First-principles data

crystal; case; method; remark; result
Cl/Si(001)-(2×1), Cl-covered everywhere but the reaction site; reaction Si2H6(g) → Si2H5* + H* (dissociative adsorption) at the two atoms of one dimer (bare Si and bare Si), slab model with a 2.36 nm² lateral cell; transition-state theory on RPBE//r2SCAN+rVV10; r2SCAN+rVV10 missed its lab check on barriers; "log10(rate/s⁻¹) per free site from the gas at 1 Torr, 400 °C -1.6; log10(rate/s⁻¹) per free site from the gas at 1 Torr, 600 °C -0.8; log10(rate/s⁻¹) per free site from the gas at 1 Torr, 800 °C -0.3; log10(rate/s⁻¹) per free site from the gas at 1 Torr, 1000 °C 0.1"
α-cristobalite SiO2(101) with 4.9 single silanols per nm²; "reaction O-Hf(C5H5)(NMe2)2* + H2S → O-Hf(C5H5)(NMe2)(SH)* + HNMe2 (co-reactant's ligand exchange; following O-H* + HfCp(NMe2)3 → O-Hf(C5H5)(NMe2)2* + HNMe2; the grafted Hf is bonded to one O of the surface), 1.63 nm² cell"; transition-state theory on RPBE//r2SCAN+rVV10; "r2SCAN+rVV10 missed its lab check on barriers; a lower path may exist"; "log10(rate/s⁻¹) per free site from the gas at 1 Torr, 100 °C -7.7; log10(rate/s⁻¹) per free site from the gas at 1 Torr, 200 °C -5.5; log10(rate/s⁻¹) per free site from the gas at 1 Torr, 300 °C -4.0; log10(rate/s⁻¹) per free site from the gas at 1 Torr, 400 °C -2.9"
otherwise H-covered Si(001)-2×1; "reaction SiH3Cl(g) → SiH3* + Cl* (dissociative adsorption; SiH3 goes to the Ge atom and Cl to the Si atom) at the two atoms of one dimer (bare Si and bare Ge), 2.36 nm² cell"; transition-state theory on rev-vdW-DF2//r2SCAN+rVV10; r2SCAN+rVV10 missed its lab check on barriers; "log10(rate/s⁻¹) per free site from the gas at 1 Torr, 400 °C 2.4; log10(rate/s⁻¹) per free site from the gas at 1 Torr, 600 °C 2.3; log10(rate/s⁻¹) per free site from the gas at 1 Torr, 800 °C 2.3; log10(rate/s⁻¹) per free site from the gas at 1 Torr, 1000 °C 2.3; lg(k/s⁻¹), adsorbed state → TS, at 400 °C 9.9; lg(k/s⁻¹), adsorbed state → TS, at 600 °C 10.4"